Calculated properties

Q: What does HSE06 ΔSCF on r2SCAN+rVV10 geometries give for an N atom (in C8H23HfN4; bonded to 2 C and Hf, and to C of the surface) of reacted Hf(NMe2)4 (split into C8H23HfN4 (on C) and H (on C)) on clean diamond C(100)(2×1), symmetric-dimer reconstruction (coverage 0.99 × 10¹⁴ cm⁻²) (remark: not checked against measurements; other products may be lower)?
A: The N 1s binding energy shift relative to N bonded to 2 C and one Hf in gas-phase TDMAH is 1.89 eV.

Q: What does HSE06-D3(BJ)//r2SCAN+rVV10 with a CCSD(T) cluster correction give for the etch step (*Ge)GeH2(OH) + HF(g) → *GeH + GeH2F(OH)(g) (HF breaking the last Ge-Ge back bond) on (111) surface of germanium with every outermost atom terminated by a single hydrogen atom (periodic slab with a lateral area of 1.25 nm²) (remark: r2SCAN+rVV10 missed its lab check on barriers)?
A: The reaction barrier measured from the adsorbed initial state is 2.33 eV, the ΔETS vs. isolated reactants is 1.88 eV and the activation energy of the reverse reaction starting from the adsorbed products is 2.10 eV.

Task: estimate the r2SCAN ΔSCF on r2SCAN+rVV10 geometries result for a C atom (bonded to 3 H and Zn; one of 2 alike) of intact adsorbed ZnMe2 on bare TiN(100) surface (coverage 0.86 × 10¹⁴ cm⁻²) (remark: not checked against measurements; the hole is probably overscreened in this small cell).
Answer: ΔBE(C 1s) + Φ(adsorbate-free surface), relative to C coordinated to 3 H and one Zn in gaseous ZnMe2 -2.38 eV and final-state (screening) part of the C 1s shift (relative to C bonded to 3 H and Zn in gaseous ZnMe2, after adding the adsorbate-free surface's work function) -2.27 eV

Q: What does LAK on r2SCAN geometries give for an O atom (bonded to 2 Ga and 1 Zn; 3.29 Å from the defect) at an O vacancy holding one H (charge +1; as H on metal; the missing O was bonded to 2 Ga and 1 Zn; nearest metals Ga at 1.8 Å, Zn at 2.1 Å, Ga at 2.8 Å, Zn at 2.9 Å and Ga at 3.2 Å) in amorphous gallium-zinc oxide (1:1 Ga:Zn) (remark: such values missed their lab check; a learned potential made the glass)?
A: The nuclear quadrupole coupling constant C_Q of ¹⁷O is 4.35 MHz.

Task: estimate the r2SCAN result for an O atom (bonded to 1 In, 1 Ga and 2 Zn; to 1 In, 1 Ga and 1 Zn without the defect; 3.65 Å from the defect) at an O vacancy with one H 3.6 Å away (charge -1; as H on metal; the missing O was bonded to 4 Zn; the metals nearest to the vacant site are Zn at 1.6 Å, In at 1.6 Å, Zn at 1.9 Å, Zn at 3.3 Å and Zn at 3.5 Å) in amorphous InGaZnO_x (In/Ga/Zn molar ratio 1/3/6) (remark: not checked against measurements; a learned potential made the glass; metals trap two of the electrons, and in HSE06 such forms are almost never as stable as charge +1; without the cell's charged background, about 0.2 eV higher per unit of positive charge; with the core hole its sign may differ).
Answer: initial-state chemical shift of the O 1s binding energy from its mean in the defect-free film -0.24 eV and initial-state ΔBE(O 1s) vs. the same atom without the defect 0.12 eV

Q: What does r2SCAN+rVV10 give for the band of the bend of OH bonded to two Hf (the 3rd highest in wavenumber of 4 such; 3 modes per cell) at the reacting site after the step O-H* + MoO2Cl2 → O-MoO2Cl* + HCl on HfO2(001) (monoclinic, hydroxylated, 7.6 bridging OH/nm²) (lateral cell size 1.1 nm²) (remark: such values missed their lab check in r2SCAN+rVV10; the product may have lower forms)?
A: The intensity-weighted mean harmonic frequency is 772 cm⁻¹ and the ν̃_harm with H replaced by ²H is 583 cm⁻¹.

Task: estimate the HISS result for oxygen vacancy (V_O) close to the interface between amorphous La2O3 and amorphous SiO2 (distance to interface 2 = 5.8 Å, in a-La2O3, La coordination number 3) (remark: one site in one model; the glass itself may hold the carrier; the same calculation in HSE06 missed its lab check).
Answer: Fermi level above the amorphous La2O3 VBM at which charge states +1 and 0 have equal formation energy 4.81 eV

Task: estimate the r2SCAN result for the B_i defect in zinc-blende AlP in F-43m (net charge +1 e).
Answer: minimum principal value of the onsite force-constant tensor Φii of the boron atom 2.5 eV/Å², middle eigenvalue of the on-site force-constant matrix of B 2.5 eV/Å² and on-site spring constant k_max of boron in the direction of greatest stiffness 41.5 eV/Å²

Q: What does HSE06 ΔSCF on r2SCAN+rVV10 geometries give for a surface N atom (bonded to 3 Ga, and to Si of the adsorbate; 0.2 Å above the adsorbate-free surface's top heavy atom) beside reacted SiHCl3 (split into Cl2HSi (on Ga and N) and Cl (on Ga)) on bare GaN(10-10) surface (coverage 1.01 × 10¹⁴ cm⁻²) (remark: its lab check passed, but had no case like this; other products may be lower)?
A: The BE(N 1s) relative to E_vac of the surface prior to adsorption (single-line experimental calibration) is 402.72 eV and the nitrogen 1s core-electron binding energy shift (ΔCEBE) from the same level in the substrate is 0.93 eV.

Q: What does r2SCAN + T-matrix and Boltzmann transport give for As on O's site in rutile SnO2 in P42/mnm (charge +3, As relaxed off the site, like an interstitial beside a vacancy, no free-carrier scattering, 1e20 defects/cm³, averaged over directions) (remark: this method missed its lab check on dopants that give free carriers; the defect's scattering is probably a little low)?
A: The κL reduction at 300 K is 55 % and the additional thermal resistivity at 300 K is 26 m K/kW.

Task: estimate the PBEsol ΔSCF on r2SCAN+rVV10 geometries result for a surface Al atom (bonded to 5 O, and to C of the adsorbate; 1.4 Å below the adsorbate-free surface's top heavy atom) beside reacted AlMe3 (split into C2H6Al (on Al and O) and CH3 (on Al)) on Al2O3(1-102) (α phase, hydroxylated, terminal OH: 4.1 nm⁻², bridging OH: 4.1 nm⁻²) (coverage 0.82 × 10¹⁴ cm⁻²) (remark: its lab check passed, but had no case like this; other products may be lower).
Answer: aluminum 2p3/2 core-electron binding energy shift (ΔCEBE) from the same level in the substrate -0.25 eV

Task: estimate the optB88-vdW//rev-vdW-DF2 result for the reaction Mo(cyclo[C(CH2)CHCHCHCHCH])(PhMe)* → Mo(PhMe)* + cyclo[C(CH2)CHCHCHCHCH]* on Mo(110) precovered with 9.1 O per nm² (1.75 nm² cell) (remark: the same calculation in rev-vdW-DF2 missed its lab check on clean surfaces' barriers; the saddle has no imaginary mode on a rigid slab; the saddle is mainly another motion than the bond's breaking).
Answer: reaction barrier measured from the adsorbed reactant 0.37 eV and reverse reaction barrier with respect to separately adsorbed products 1.24 eV